Task: estimate the r2SCAN on r2SCAN+rVV10 geometries result for a free-standing (-111) slab of monoclinic (P21/c) HfO2 with 6 cation layers (2x1 cell, bare film, Y-doped at 2 Hf sites with 1 O vacancy, cell area 87 Å², dopants in the 2nd cation layer) (remark: not checked against measurements; includes a move of the O vacancy to the surface).
Answer: solution energy relative to bixbyite Y2O3 and monoclinic HfO2 0.578 eV per Y and vacuum-level step change ΔΔE_vac (doped minus undoped, dopant side minus opposite side) -0.34 eV

Task: estimate the PBEsol on r2SCAN+rVV10 geometries result for an unsupported (001) nanosheet comprising 6 cationic layers of orthorhombic Pca21-ZrO2 (P along c, 1×2 supercell, 2 × (OH⁻ on the P+ face, H⁺ on the P− face), 1 Y_Zr and 1 H_i per 53 Å² cell, dopants in the surface cation layer of the P+ face) (remark: not checked against measurements; includes a lasting rearrangement of the host).
Answer: Y solution energy with bixbyite Y2O3 and H2O as sources and monoclinic ZrO2 as sink -1.031 eV per Y

Task: estimate the r2SCAN on r2SCAN+rVV10 geometries result for a slab model of the tetragonal Hf0.5Zr0.5O2 (101) surface (P42/nmc, free-standing, 6 cation layers) (indexed on a 3.6 × 3.6 × 5.2 Å cell, Hf and Zr in alternate planes, with 2 H2O taken up on each face, doped with 2 Y for Hf and 1 O vacancy per 45 Å² cell, dopants in the outermost cation layer at the face with the higher vacuum level before doping) (remark: not checked against measurements).
Answer: solution energy relative to bixbyite Y2O3 and monoclinic HfO2 -0.668 eV per Y